DFT results

[r²SCAN] AuRhGeS4 (Imma): atomic volume = 18.5 A^3/atom
[GGA-PBEsol] ZnHfN2 (I41/amd): electron band mass = 0.38 m0
[HSE] La2InTe (Cmcm) (remark: doubtful: it includes the strain energy of another functional's geometry): formation enthalpy = -1.25 eV per atom
[DFT-LDA] CsCl-type CoGa, at 15 GPa: N(E) within ~0.2 eV of EF = 0.645 states/eV per atom, average vF = 2.849 10⁵ m/s
[r²SCAN] hexagonal Hf₂CoAl₃ (P6₃/mmc): N(E) within ~0.4 eV of EF = 0.597 states/eV per atom, spin polarization near EF = 19.42 %, Hill-averaged shear modulus GH = 106.1 GPa, Young's modulus (Voigt–Reuss–Hill average) = 253.1 GPa, elastic stiffness c11 = 272.6 GPa, elastic stiffness c12 = 71.18 GPa
[evGW@r2SCAN] Ba3ZnSe4 (R-3c): calculated minimum vertical band gap = 3.213 eV, median optical excitation energy = 7.014 eV
[evGW0@r2SCAN] C14H12N2Se4 (P-1), at 2 GPa: calculated minimum vertical band gap = 1.830 eV
[r²SCAN] tetragonal Ir₅Cu (P4/mmm): atomic volume = 13.9 A^3/atom